Simulation summary

the gas-phase reaction SbH2(NCO) → SbH2 + NCO / a collision-limit estimate on ωB97M(2)//PBE0-D3(BJ) (remark: not checked against measurements) / log10 of the upper-bound first-order rate constant (s⁻¹) in the high-pressure limit at 200 °C: -17.3 / log10 of the upper-bound first-order rate constant (s⁻¹) in the high-pressure limit at 300 °C: -11.2 / log10 of the upper-bound first-order rate constant (s⁻¹) in the high-pressure limit at 400 °C: -6.9
gas-phase reaction SnCl3(NHiPr) → SnCl3 + NHiPr / a collision-limit estimate on ωB97M-V//PBE0-D3(BJ) (remark: not checked against measurements) / log10 of the upper-bound first-order rate constant (s⁻¹) in the high-pressure limit at 200 °C: -10.7 / log10 of the upper-bound first-order rate constant (s⁻¹) in the high-pressure limit at 300 °C: -5.3 / log10 of the upper-bound first-order rate constant (s⁻¹) in the high-pressure limit at 400 °C: -1.5
gas-phase reaction AlH2(NH2) → AlH2 + NH2 / a collision-limit estimate on ωB97M(2)//PBE0-D3(BJ) (remark: not checked against measurements) / log10 of the upper-bound first-order rate constant (s⁻¹) in the high-pressure limit at 200 °C: -32.9 / log10 of the upper-bound first-order rate constant (s⁻¹) in the high-pressure limit at 300 °C: -24.0 / log10 of the upper-bound first-order rate constant (s⁻¹) in the high-pressure limit at 400 °C: -17.8
the gas-phase reaction Ir(MeCp)(chd) → Ir(MeCp) + chd, chd: 1,3-cyclohexadiene / a collision-limit estimate on ωB97M(2)//PBE0-D3(BJ) (remark: not checked against measurements) / log10 of the upper-bound first-order rate constant (s⁻¹) in the high-pressure limit at 200 °C: -34.0 / log10 of the upper-bound first-order rate constant (s⁻¹) in the high-pressure limit at 300 °C: -24.4 / log10 of the upper-bound first-order rate constant (s⁻¹) in the high-pressure limit at 400 °C: -17.6
gas-phase reaction Hf(NMe2)3(dmae) → Hf(NMe2)3 + dmae, dmae: 2-dimethylaminoethoxo / a collision-limit estimate on CCSD(T)//PBE0-D3(BJ) (remark: not checked against measurements) / log10 of the upper-bound first-order rate constant (s⁻¹) in the high-pressure limit at 200 °C: -40.2 / log10 of the upper-bound first-order rate constant (s⁻¹) in the high-pressure limit at 300 °C: -29.5 / log10 of the upper-bound first-order rate constant (s⁻¹) in the high-pressure limit at 400 °C: -21.9
the gas-phase reaction ZnMe(NCO) → ZnMe + NCO / a collision-limit estimate on ωB97M-V//PBE0-D3(BJ) (remark: not checked against measurements) / log10 of the upper-bound first-order rate constant (s⁻¹) in the high-pressure limit at 200 °C: -31.4 / log10 of the upper-bound first-order rate constant (s⁻¹) in the high-pressure limit at 300 °C: -22.8 / log10 of the upper-bound first-order rate constant (s⁻¹) in the high-pressure limit at 400 °C: -16.8
gas-phase reaction SeH(NiPr2) → SeH + NiPr2 / a collision-limit estimate on ωB97M-V//PBE0-D3(BJ) (remark: not checked against measurements) / log10 of the upper-bound first-order rate constant (s⁻¹) in the high-pressure limit at 200 °C: -2.3 / log10 of the upper-bound first-order rate constant (s⁻¹) in the high-pressure limit at 300 °C: 1.3 / log10 of the upper-bound first-order rate constant (s⁻¹) in the high-pressure limit at 400 °C: 3.8
the gas-phase reaction Rh(MeCp)(C4H6) → Rh(MeCp) + butadiene, C4H6: butadiene / a collision-limit estimate on ωB97M-V//PBE0-D3(BJ) (remark: not checked against measurements; unsure, as CCSD(T) disagrees) / log10 of the upper-bound first-order rate constant (s⁻¹) in the high-pressure limit at 200 °C: -13.3 / log10 of the upper-bound first-order rate constant (s⁻¹) in the high-pressure limit at 300 °C: -7.3 / log10 of the upper-bound first-order rate constant (s⁻¹) in the high-pressure limit at 400 °C: -3.2
gas-phase reaction Pt(Me-amd)2 → Pt(Me-amd) + Me-amd, Me-amd: N,N'-dimethylacetamidinato / a collision-limit estimate on ωB97M(2)//PBE0-D3(BJ) (remark: not checked against measurements) / log10 of the upper-bound first-order rate constant (s⁻¹) in the high-pressure limit at 200 °C: -31.5 / log10 of the upper-bound first-order rate constant (s⁻¹) in the high-pressure limit at 300 °C: -22.2 / log10 of the upper-bound first-order rate constant (s⁻¹) in the high-pressure limit at 400 °C: -15.6
gas-phase reaction AlCl3(PMe3) → AlCl3 + PMe3 / a collision-limit estimate on r²SCAN-D4//PBE0-D3(BJ) (remark: not checked against measurements) / log10 of the upper-bound first-order rate constant (s⁻¹) in the high-pressure limit at 200 °C: 0.9 / log10 of the upper-bound first-order rate constant (s⁻¹) in the high-pressure limit at 300 °C: 4.0 / log10 of the upper-bound first-order rate constant (s⁻¹) in the high-pressure limit at 400 °C: 6.1
gas-phase reaction Ga(SiH3)Cl2 → GaCl2 + SiH3 / a collision-limit estimate on ωB97M-V//PBE0-D3(BJ) (remark: not checked against measurements) / log10 of the upper-bound first-order rate constant (s⁻¹) in the high-pressure limit at 200 °C: -14.4 / log10 of the upper-bound first-order rate constant (s⁻¹) in the high-pressure limit at 300 °C: -8.8 / log10 of the upper-bound first-order rate constant (s⁻¹) in the high-pressure limit at 400 °C: -5.0
gas-phase reaction SnCl(OiPr)3 → Sn(OiPr)3 + Cl / a collision-limit estimate on PBE0-D3(BJ) (remark: not checked against measurements) / log10 of the upper-bound first-order rate constant (s⁻¹) in the high-pressure limit at 200 °C: -23.5 / log10 of the upper-bound first-order rate constant (s⁻¹) in the high-pressure limit at 300 °C: -16.5 / log10 of the upper-bound first-order rate constant (s⁻¹) in the high-pressure limit at 400 °C: -11.6
gas-phase reaction VCl3(OH) → VCl3 + OH / a collision-limit estimate on ωB97M(2)//PBE0-D3(BJ) (remark: not checked against measurements) / log10 of the upper-bound first-order rate constant (s⁻¹) in the high-pressure limit at 200 °C: -23.2 / log10 of the upper-bound first-order rate constant (s⁻¹) in the high-pressure limit at 300 °C: -16.1 / log10 of the upper-bound first-order rate constant (s⁻¹) in the high-pressure limit at 400 °C: -11.2
gas-phase reaction SnCpMe3 → SnCpMe2 + Me / a collision-limit estimate on ωB97M(2)//PBE0-D3(BJ) (remark: not checked against measurements) / log10 of the upper-bound first-order rate constant (s⁻¹) in the high-pressure limit at 200 °C: -13.9 / log10 of the upper-bound first-order rate constant (s⁻¹) in the high-pressure limit at 300 °C: -8.3 / log10 of the upper-bound first-order rate constant (s⁻¹) in the high-pressure limit at 400 °C: -4.3
gas-phase reaction SnMe2(OMe)2 → SnMe(OMe)2 + Me / a collision-limit estimate on CCSD(T)//PBE0-D3(BJ) (remark: not checked against measurements) / log10 of the upper-bound first-order rate constant (s⁻¹) in the high-pressure limit at 200 °C: -13.2 / log10 of the upper-bound first-order rate constant (s⁻¹) in the high-pressure limit at 300 °C: -7.6 / log10 of the upper-bound first-order rate constant (s⁻¹) in the high-pressure limit at 400 °C: -3.7
gas-phase reaction AlMeCl2(NMe3) → AlMeCl2 + NMe3 / a collision-limit estimate on ωB97M(2)//PBE0-D3(BJ) (remark: not checked against measurements) / log10 of the upper-bound first-order rate constant (s⁻¹) in the high-pressure limit at 200 °C: 1.4 / log10 of the upper-bound first-order rate constant (s⁻¹) in the high-pressure limit at 300 °C: 4.4 / log10 of the upper-bound first-order rate constant (s⁻¹) in the high-pressure limit at 400 °C: 6.5
the gas-phase reaction [InF]2 → 2 InF / a collision-limit estimate on PBE0-D3(BJ) (remark: not checked against measurements) / log10 of the upper-bound first-order rate constant (s⁻¹) in the high-pressure limit at 200 °C: 2.3 / log10 of the upper-bound first-order rate constant (s⁻¹) in the high-pressure limit at 300 °C: 4.7 / log10 of the upper-bound first-order rate constant (s⁻¹) in the high-pressure limit at 400 °C: 6.4
gas-phase reaction ScCp2(vinyl) → ScCp2 + vinyl / a collision-limit estimate on r²SCAN-D4//PBE0-D3(BJ) (remark: not checked against measurements) / log10 of the upper-bound first-order rate constant (s⁻¹) in the high-pressure limit at 200 °C: -11.6 / log10 of the upper-bound first-order rate constant (s⁻¹) in the high-pressure limit at 300 °C: -6.2 / log10 of the upper-bound first-order rate constant (s⁻¹) in the high-pressure limit at 400 °C: -2.4
gas-phase reaction Ni(CO)3(OH2) → Ni(CO)3 + H2O / a collision-limit estimate on ωB97M(2)//PBE0-D3(BJ) (remark: not checked against measurements) / log10 of the upper-bound first-order rate constant (s⁻¹) in the high-pressure limit at 200 °C: 10.7 / log10 of the upper-bound first-order rate constant (s⁻¹) in the high-pressure limit at 300 °C: 11.7 / log10 of the upper-bound first-order rate constant (s⁻¹) in the high-pressure limit at 400 °C: 12.3
the gas-phase reaction GeMeCl3 → GeCl3 + Me / a collision-limit estimate on PBE0-D3(BJ) (remark: not checked against measurements) / log10 of the upper-bound first-order rate constant (s⁻¹) in the high-pressure limit at 200 °C: -16.7 / log10 of the upper-bound first-order rate constant (s⁻¹) in the high-pressure limit at 300 °C: -10.6 / log10 of the upper-bound first-order rate constant (s⁻¹) in the high-pressure limit at 400 °C: -6.3
the gas-phase reaction ZnCl(NSi2H6) → ZnCl + NSi2H6, NSi2H6: disilylamido / a collision-limit estimate on PBE0-D3(BJ) (remark: not checked against measurements) / log10 of the upper-bound first-order rate constant (s⁻¹) in the high-pressure limit at 200 °C: -21.0 / log10 of the upper-bound first-order rate constant (s⁻¹) in the high-pressure limit at 300 °C: -14.0 / log10 of the upper-bound first-order rate constant (s⁻¹) in the high-pressure limit at 400 °C: -9.1
gas-phase reaction PEtCl2 → PCl2 + Et / a collision-limit estimate on ωB97M-V//PBE0-D3(BJ) (remark: not checked against measurements) / log10 of the upper-bound first-order rate constant (s⁻¹) in the high-pressure limit at 200 °C: -12.0 / log10 of the upper-bound first-order rate constant (s⁻¹) in the high-pressure limit at 300 °C: -6.4 / log10 of the upper-bound first-order rate constant (s⁻¹) in the high-pressure limit at 400 °C: -2.5
the gas-phase reaction ZnH(OtBu) → Zn(OtBu) + H / a collision-limit estimate on PBE0-D3(BJ) (remark: not checked against measurements) / log10 of the upper-bound first-order rate constant (s⁻¹) in the high-pressure limit at 200 °C: -19.3 / log10 of the upper-bound first-order rate constant (s⁻¹) in the high-pressure limit at 300 °C: -13.0 / log10 of the upper-bound first-order rate constant (s⁻¹) in the high-pressure limit at 400 °C: -8.6
the gas-phase reaction SiH2Et2 → SiH2Et + Et / a collision-limit estimate on CCSD(T)//PBE0-D3(BJ) (remark: not checked against measurements) / log10 of the upper-bound first-order rate constant (s⁻¹) in the high-pressure limit at 200 °C: -19.2 / log10 of the upper-bound first-order rate constant (s⁻¹) in the high-pressure limit at 300 °C: -12.3 / log10 of the upper-bound first-order rate constant (s⁻¹) in the high-pressure limit at 400 °C: -7.5
gas-phase reaction GeCpMe3 → GeCpMe2 + Me / a collision-limit estimate on PBE0-D3(BJ) (remark: not checked against measurements) / log10 of the upper-bound first-order rate constant (s⁻¹) in the high-pressure limit at 200 °C: -16.8 / log10 of the upper-bound first-order rate constant (s⁻¹) in the high-pressure limit at 300 °C: -10.6 / log10 of the upper-bound first-order rate constant (s⁻¹) in the high-pressure limit at 400 °C: -6.3
gas-phase reaction NbF4(NiPr2) → NbF4 + NiPr2 / a collision-limit estimate on CCSD(T)//PBE0-D3(BJ) (remark: not checked against measurements) / log10 of the upper-bound first-order rate constant (s⁻¹) in the high-pressure limit at 200 °C: -14.7 / log10 of the upper-bound first-order rate constant (s⁻¹) in the high-pressure limit at 300 °C: -8.6 / log10 of the upper-bound first-order rate constant (s⁻¹) in the high-pressure limit at 400 °C: -4.3
gas-phase reaction SbF3 → SbF2 + F / a collision-limit estimate on PBE0-D3(BJ) (remark: not checked against measurements) / log10 of the upper-bound first-order rate constant (s⁻¹) in the high-pressure limit at 200 °C: -34.7 / log10 of the upper-bound first-order rate constant (s⁻¹) in the high-pressure limit at 300 °C: -25.7 / log10 of the upper-bound first-order rate constant (s⁻¹) in the high-pressure limit at 400 °C: -19.3
gas-phase reaction Si(vinyl)(NMe2)3 → Si(NMe2)3 + vinyl / a collision-limit estimate on CCSD(T)//PBE0-D3(BJ) (remark: not checked against measurements) / log10 of the upper-bound first-order rate constant (s⁻¹) in the high-pressure limit at 200 °C: -26.5 / log10 of the upper-bound first-order rate constant (s⁻¹) in the high-pressure limit at 300 °C: -18.4 / log10 of the upper-bound first-order rate constant (s⁻¹) in the high-pressure limit at 400 °C: -12.8
gas-phase reaction [InH2(NH2)]2 → 2 InH2(NH2) / a collision-limit estimate on PBE0-D3(BJ) (remark: not checked against measurements) / log10 of the upper-bound first-order rate constant (s⁻¹) in the high-pressure limit at 200 °C: -2.9 / log10 of the upper-bound first-order rate constant (s⁻¹) in the high-pressure limit at 300 °C: 1.0 / log10 of the upper-bound first-order rate constant (s⁻¹) in the high-pressure limit at 400 °C: 3.8
the gas-phase reaction Li(allyl) → Li + allyl / a collision-limit estimate on r²SCAN-D4//PBE0-D3(BJ) (remark: not checked against measurements) / log10 of the upper-bound first-order rate constant (s⁻¹) in the high-pressure limit at 200 °C: -5.1 / log10 of the upper-bound first-order rate constant (s⁻¹) in the high-pressure limit at 300 °C: -1.4 / log10 of the upper-bound first-order rate constant (s⁻¹) in the high-pressure limit at 400 °C: 1.2
gas-phase reaction WF5I → WF5 + I / a collision-limit estimate on ωB97M-V//PBE0-D3(BJ) (remark: not checked against measurements; unsure, as CCSD(T) disagrees) / log10 of the upper-bound first-order rate constant (s⁻¹) in the high-pressure limit at 200 °C: 2.6 / log10 of the upper-bound first-order rate constant (s⁻¹) in the high-pressure limit at 300 °C: 5.2 / log10 of the upper-bound first-order rate constant (s⁻¹) in the high-pressure limit at 400 °C: 7.0
gas-phase reaction ReH(CO)5 → ReH(CO)4 + CO / a collision-limit estimate on ωB97M-V//PBE0-D3(BJ) (remark: not checked against measurements) / log10 of the upper-bound first-order rate constant (s⁻¹) in the high-pressure limit at 200 °C: -2.3 / log10 of the upper-bound first-order rate constant (s⁻¹) in the high-pressure limit at 300 °C: 1.4 / log10 of the upper-bound first-order rate constant (s⁻¹) in the high-pressure limit at 400 °C: 4.0